Calculated properties

r2SCAN+rVV10 predicts that TiSi(001) on an Al2TiO5(011) substrate has a shortest distance across of 2.01 Å and an interface dipole of 0.235 eV.

r2SCAN+rVV10 predicts that Al(111) on a B4C(010) substrate has a shortest distance across of 1.99 Å and an interface dipole of 0.0119 eV.

r2SCAN+rVV10 predicts that Pt(111) on an AlF3(01-12) substrate, lattice match 4 has a shortest distance across of 2.36 Å and an interface dipole of 0.297 eV.

r2SCAN+rVV10 gives XeF2(101) on a trigonal SiO2(10-10) substrate a shortest distance across of 1.58 Å.